Calculated properties

With ωB97M-V/SMD//B3LYP-D4, we obtain for the aqueous cleavage of the Ga-As bond of Ga(OH)2(H2O)-AsH2 (a cluster model of GaAs) by HF2⁻ (3 further explicit waters, etchant at 1 mol/L, a path on which the metal first binds the new group) (remark: this method missed its lab check; the vibrations don't confirm a saddle; includes the metal's uptake of water; the metal may hold too few waters) an electronic energy of TS3 (Ga-As bond cleavage) relative to the separated reactants of -54.7 kJ/mol.
With harmonic transition-state theory on optB88-vdW//rev-vdW-DF2, we obtain for the reaction Ru(dmpd)2* + O* → Ru(dmpd)* + CH3C(CH2)CHC(CH3)CH2O* on Ru(0001) (dmpd: 2,4-dimethylpentadienyl) (remark: the same calculation in rev-vdW-DF2 missed its lab check on barriers; only an estimate, as no saddle converged) a log10 of the forward rate coefficient in s⁻¹ per surface site at 200 °C, for unit coverages of the reactants of 4.0, a log10 of the forward rate coefficient in s⁻¹ per surface site at 300 °C, for unit coverages of the reactants of 5.8, a log10 of the forward rate coefficient in s⁻¹ per surface site at 400 °C, for unit coverages of the reactants of 7.1 and a log10 of the reverse rate coefficient in s⁻¹ per surface site at 300 °C, for unit coverages of the reacting species of -11.5.
With transition-state theory on ωB97M-V//r2SCAN+rVV10, we obtain for the reaction SiCl2(g) + H* → SiHCl2* (insertion in a surface bond) at a surface Si atom that is rebonded to a step on H-terminated Si(001)-(2×1) with rebonded SB steps (4.73 nm² simulation cell) (remark: not checked against measurements) a common logarithm of the rate constant in s⁻¹ for the adsorbed reactant to cross the barrier at 800 °C of 7.8 and a common logarithm of the rate constant in s⁻¹ for the adsorbed reactant to cross the barrier at 1000 °C of 8.5.
Calculations on the WOCl₄/α-Al₂O₃(0001) adsorption system, bare surface (undissociated, 0.73 molecules/nm²) with r2SCAN+rVV10 (remark: partly dissociated, with a bond stretched by over 18%; at best metastable, as a reacted form is lower in r2SCAN+rVV10; a bond of the surface opens) yield a surface preparation energy (distortion to the adsorption geometry) of 4.64 eV, a molecular deformation energy on adsorption of 3.16 eV, an interaction energy of the deformed adsorbate and surface of -10.78 eV, a nonlocal dispersion contribution to the adsorption energy of -0.48 eV, a ZPE change on adsorption of 0.03 eV and a highest harmonic vibrational frequency of the adsorbate of 917 cm⁻¹.
Calculations on the gas-phase reaction Mo(cyclo[CH2CHCHCHCHCHCH])(CO)2 + Si(OH)2(OSiH3)2 → MoH(cyclo[CH2CHCHCHCHCHCH])(OSi(OH)(OSiH3)2)(CO)2 (second reactant: a molecular model of a geminal silanol; surface modeled: silica) with transition-state theory with Eckart tunneling on PW6B95-D3(BJ)//ωB97X-D3(BJ) (remark: not checked against measurements; overstated, as the saddle lies below the reactants) yield a log10 rate constant (cm3 molecule-1 s-1, 100 °C, high-P limit) of -16.5, a log10 rate constant (cm3 molecule-1 s-1, 200 °C, high-P limit) of -16.6, a log10 rate constant (cm3 molecule-1 s-1, 300 °C, high-P limit) of -16.7 and a log10 rate constant (cm3 molecule-1 s-1, 400 °C, high-P limit) of -16.7.
With HSE06 + transition-state theory with a kT/h prefactor, we obtain for a Si dangling bond (backed by two C and one N) near the interface of nitrided SiO2 on 4H-SiC(11-20) (0.6 Å into the 4H-SiC from interface 1, total charge 0, reaction: Si-F + H2O → Si-OH + HF) (remark: one path at one site in one model; an end point may not be fully relaxed; more than one step, with one saddle converged; the path dips below its start; the reactants have a lower arrangement; not checked against measurements) a log10 of the ZPE-corrected forward rate constant in s⁻¹ at 125 °C of -0.1 and a log10 of the ZPE-corrected forward rate constant in s⁻¹ at 400 °C of 5.4.
Calculations on the reaction SiIN(CH3)2* → SiN(CH3)2* + I* on Si-terminated TaSi2(10-12) with rev-vdW-DF2 yield a d(Si–I) at the transition state for the bond being cleaved of 2.87 Å, a ν‡ (magnitude of the imaginary frequency, fixed slab) of 48 cm⁻¹, a net adsorbate charge at the transition state from Bader analysis of -0.44 e and a zero-point energy contribution to the forward activation barrier of -0.03 eV.
Calculations on In–O bond cleavage in InF₂(H₂O)-OIn(OH)₂(H₂O) (a cluster model of In₂O₃) by OH⁻ in aqueous solution (3 extra explicit H2O, [etchant] = 1 M, hydrolysis pathway) with ωB97M-V/SMD//B3LYP-D4 (remark: this method missed its lab check; the metal has fewer neighbors than in many solids, so may react far more easily than its film; the metal may hold too few waters; ωB97M-V's barriers on metals are below measured ones; forms with a further bridge, which can be much lower, were left out) yield a ΔE‡_elec(gas) contribution to ΔG‡ (25 °C) of 17.1 kJ/mol, a continuum solvation component of the Gibbs free energy barrier at 25 °C of 27.4 kJ/mol, a vibrational zero-point term in the activation Gibbs energy at T = 25 °C of -1.9 kJ/mol, a thermal enthalpy contribution to the Gibbs free energy of activation at 25 °C of -2.4 kJ/mol and an entropy term (-TΔS) of the free energy barrier at 25 °C of 4.0 kJ/mol.
With LAK + Boltzmann transport with a constant mean free path, we obtain for Ga1 La1 Pd2 [Pnma] (DFT structure at the r2SCAN level, a axis longest and c shortest) (remark: the same calculation in r2SCAN missed its lab check; a component's sign depends on the scattering that is assumed) an ordinary low-field Hall coefficient RH for B ∥ a at 295 K (negative for electrons) of 4.76 ×10⁻¹⁰ m³/C, an ordinary RH (B ∥ b, B → 0, 295 K) of 0.150 ×10⁻¹⁰ m³/C, a RH (ordinary, B → 0, B ∥ c, T = 295 K, negative if electron-like) of 1.32 ×10⁻¹⁰ m³/C and a direction-averaged ordinary low-field Hall coefficient RH at 295 K (negative for electrons) of 2.08 ×10⁻¹⁰ m³/C.
With r2SCAN+rVV10//rev-vdW-DF2, we obtain for Mo/N-terminated β-Mo₂N(001) with adsorbed MoO(NH₃) (remark: the same calculation in rev-vdW-DF2 missed its lab check) a formation energy relative to Mo(s), NH₃(g), H₂O(g) and H₂(g) of -1.12 eV.
Calculations on Al(C2H5)Cl2 adsorbed on Al/Ir-terminated IrAl(110) with detailed balance with unit sticking on r2SCAN+rVV10//rev-vdW-DF2 (remark: the same calculation in rev-vdW-DF2 missed its lab check on binding energies) yield a log10(kd/s⁻¹) for desorption at 200 °C of -5.5, a log10(kd/s⁻¹) for desorption at 300 °C of -1.5 and a log10(kd/s⁻¹) for desorption at 400 °C of 1.3.
With dielectric-dependent range-separated hybrid r2SCAN, we obtain for substitutional defect (NH)_S in an unsupported 2H-WS₂ monolayer a charge state with the lowest formation energy at midgap EF of 0.00 e and a one and only stable charge state of 0.00 e.
Calculations on the band of the Si-H stretch of SiH3 bonded to C (mixed with the Si-H stretch of SiH bonded to three C; the lower in wavenumber of 2 such; 2 modes per cell) at the reacting site after the step SiH4(g) → SiH3* + H* (at two bonded surface atoms (bare Si and bare C)) on otherwise H-terminated 4H-SiC(112̄0) (slab model with a cell area of 1.1 nm²) with PBEsol (remark: the product may have lower forms) yield an intensity-weighted average harmonic wavenumber of 2110 cm⁻¹.
Calculations on the FCC Al symmetric tilt grain boundary (Σ33, rotation axis [112̄], GB plane (714)) with r2SCAN (remark: not checked against measurements) yield a W_sep (to plain, relaxed crystal faces) of 1.62 J/m^2 and a work of separation of the perfect crystal along the grain boundary planes of 2.29 J/m^2.
Calculations on the MoO₂F₂ + SiH₂Cl₂ → MoO₂(SiHCl₂)F + HF silylation transition state in the gas phase (singlet-state reaction) with ωB97X-D3(BJ) yield a r(H–F) for the bond being formed of 1.16 Å and a MBO of the forming H–F bond of 0.44.
With r2SCAN+rVV10, we obtain for the reaction Si-O + NH3 → Si-NH2 + H-O of one molecule with one Si-O bond in Si₃₂P₄O₇₄ model of phosphosilicate glass with one phosphorus atom per eight silicon atoms (one representative site, d(Si–O) = 1.61 Å, ∠Si–O–Si = 156°, attacked Si bound to 4 O, leaving O to 2 Si) (remark: barely checked against measurements; the glass is a bond-switching model; probably about 0.2 eV too low, to judge by coupled cluster on molecules; the attacked bond doesn't fully break; a higher saddle may lie on the way) a saddle-point energy (isolated molecule + pristine glass taken as zero) of 2.07 eV and an energy barrier relative to the most stable pre-reaction complex at the bond of 2.27 eV.
With ωB97M-V//ωB97X-D3(BJ), we obtain for the gas-phase ligand exchange MoO2Br2 + Al(N(CH3)2)3 → MoO2(N(CH3)2)Br + Al(N(CH3)2)2Br (remark: not checked against measurements) an enthalpy of reaction at 298 K of -68.9 kJ/mol, a reaction Gibbs energy ΔrG at 100 °C and 1 bar of -76.3 kJ/mol, a reaction Gibbs energy ΔrG at 200 °C and 1 bar of -78.2 kJ/mol, a reaction Gibbs energy ΔrG at 300 °C and 1 bar of -80.0 kJ/mol and a reaction Gibbs energy ΔrG at 400 °C and 1 bar of -81.8 kJ/mol.
Calculations on solid Ga2(C4H7O3)2(Me)4 (C4H7O3 has SMILES COC(=O)C(C)[O-]) (molecular crystal, space group P21/c, 2 formula units per primitive cell) with rev-vdW-DF2 yield an average length of the Ga–O bonds of 2.018 Å, an average length of the Ga–C bonds of 1.969 Å, a closest intermolecular O···H contact of 2.45 Å, a closest approach of hydrogen atoms in different molecules of 2.27 Å, a closest intermolecular C···H contact of 2.87 Å and a closest intermolecular Ga···C contact of 4.23 Å.
With r2SCAN+rVV10, we obtain for SiH₂Cl₂ adsorbate on OH/NH-terminated β-Si₃N₄(0001) (6.0 OH nm⁻², 6.0 NH nm⁻²) (undissociated, 0.67 molecules/nm²) (remark: the surface is metastable, as it has a lower form) a surface preparation energy (distortion to the adsorption geometry) of 0.01 eV, a molecular deformation energy on adsorption of 0.01 eV, an interaction energy of the deformed adsorbate and surface of -0.44 eV, a nonlocal dispersion contribution to the adsorption energy of -0.28 eV, a ZPE change on adsorption of 0.03 eV and a highest harmonic vibrational frequency of the adsorbate of 2284 cm⁻¹.
Calculations on the reaction AlH3Cl* → AlH3* + Cl* on Al-terminated RuAl(100) with r2SCAN+rVV10//rev-vdW-DF2 (remark: this method puts whole depositions too far uphill) yield a reaction energy relative to isolated adsorbed species, without coadsorbate interactions of 0.53 eV.
Calculations on a Hᵢ center in zirconium disilicide [Cmcm] with PBEsol (remark: not checked against measurements) yield a defect formation energy relative to the lowest-energy H site at the Zr-rich limit where a native defect becomes spontaneous of 0.95 eV, a defect formation energy relative to the lowest-energy H site at the Si-rich limit where a native defect becomes spontaneous of 0.36 eV and a ΔEf relative to the most stable H site (midpoint chemical potentials) of 0.04 eV.
With r2SCAN+rVV10, we obtain for one K atom on suspended graphene with a H-saturated double vacancy, each of its 4 edge atoms bearing one H (remark: not checked against measurements) a penetration barrier through the sheet from the landing site of 4.70 eV.
Calculations on the gas-phase reaction Ru(hfac)2(CO)2 → Ru(hfac)(CO)2 + hfac (hfac: hexafluoroacetylacetonate) with rev-vdW-DF2//PBE0-D3(BJ) (remark: not checked against measurements) yield a reaction enthalpy at 298 K of 357.9 kJ/mol.
With DLPNO-CCSD(T)/CBS//B3LYP-D4 plus ωB97M-V/SMD solvation with no outer waters, we obtain for the formation of [ScF₅(H₂O)]²⁻ from [ScF₄(H₂O)₂]⁻ and F⁻ with loss of H₂O in aqueous solution (remark: the same calculation in ωB97M-V/SMD missed its lab check; the method's mean absolute error on like measurements is 9.5 log units) a base-10 logarithm of the binding constant K at 25 °C of 11.5.
With r2SCAN+rVV10//rev-vdW-DF2, we obtain for the surface reaction CH₃C(a) → CH₂C(a) + H(a) on the Si termination of hexagonal MoSi₂(101̄1) (remark: not checked against measurements) a reaction energy relative to isolated adsorbed species, without coadsorbate interactions of -0.16 eV.
Calculations on gallium(III) arsenide [F4̄3m] (under [100] uniaxial tensile stress) with HSE06 on r2SCAN geometries (remark: the same calculation in r2SCAN missed its lab check; a rough estimate, from a coarse k-mesh) yield an ideal tensile strength estimated at the r2SCAN peak strain of 23.0 GPa.
With r2SCAN+rVV10, we obtain for the reaction Mo(C6H6)2 → Mo(C6H6)* + C6H6* on clean Co(0001) (0.84 nm² periodic slab model) (remark: this method missed its lab check on barriers; a higher saddle may lie on the way; a structure isn't fully relaxed; crowded by its periodic images; the saddle covers only part of the step) a transition-state energy relative to the separated reactants of -1.38 eV.
Calculations on a Zn atom (neighbours O at 1.94, 1.94 and 2.01 Å; H at 1.70 Å; nearest metal In at 2.97 Å; 1.7 Å from the defect) at interstitial H (charge -1; as H on metal; nearest metals Zn at 1.7 Å, Zn at 1.8 Å, In at 2.4 Å, In at 3.2 Å and Ga at 3.2 Å) in amorphous In-Ga-Zn oxide (In:Ga:Zn = 4:2:3) with LAK on r2SCAN geometries (remark: such values missed their lab check; a learned potential made the glass; usually not the lowest form at this charge; includes a lasting rearrangement of the glass) yield a ⁶⁷Zn quadrupolar coupling constant C_Q of 22.4 MHz and an asymmetry ηQ of the quadrupole coupling tensor of 0.47.
Calculations on Hᵢ diffusion in elemental silver [Fm3̄m] (over-barrier hopping only) with r2SCAN + harmonic transition-state theory (remark: this method missed its lab check on activation energies) yield a ratio of the diffusion coefficient of deuterium to that of hydrogen at 100 °C of 1.13, a ratio of the diffusion coefficient of deuterium to that of hydrogen at 400 °C of 0.83 and a ratio of the diffusion coefficient of deuterium to that of hydrogen at 800 °C of 0.75.
With ωB97X-D3(BJ), we obtain for the protonolysis reaction TaF₅(g) + N₂H₄(g) → Ta(NH₂NH)F₄(g) + HF(g) a ΔS of reaction at 1 bar and 298 K of -25.7 J/(mol K) and a ZPE contribution to the enthalpy of reaction of -5.7 kJ/mol.
Calculations on the gas-phase reaction Hf(CH3)2Cp2 + HOSiH2OSiH2OH → Hf(OSiH2OSiH2OH)(CH3)Cp2 + CH4 (second reactant: a molecular model of a pair of neighbouring silanols; surface modeled: silica) with transition-state theory with Eckart tunneling on ωB97M-V//ωB97X-D3(BJ) (remark: not checked against measurements; a proton relay through the neighboring OH wasn't searched, and can be far lower) yield a log10 of the per-collision reaction probability at 100 °C in the high-pressure limit of -8.7, a log10 of the per-collision reaction probability at 200 °C in the high-pressure limit of -8.7, a log10 of the per-collision reaction probability at 300 °C in the high-pressure limit of -8.6 and a log10 of the per-collision reaction probability at 400 °C in the high-pressure limit of -8.6.
With HSE06 on r2SCAN geometries, we obtain for an In atom (bonded to 4 O and 1 H; to 6 O without the defect; 1.91 Å from the defect) at an O vacancy holding one H (charge -1; as H on metal; the missing O was bonded to 1 In, 1 Ga and 1 Zn; nearest metals Ga at 1.4 Å, In at 1.7 Å, Zn at 2.2 Å, Zn at 3.3 Å and In at 3.5 Å) in amorphous InGaZnO4 (remark: such values missed their lab check, which had only other elements; a learned potential made the glass; metals trap two of the electrons, and in HSE06 such forms are almost never as stable as charge +1) a ¹¹⁵In NQCC (C_Q) of 126 MHz.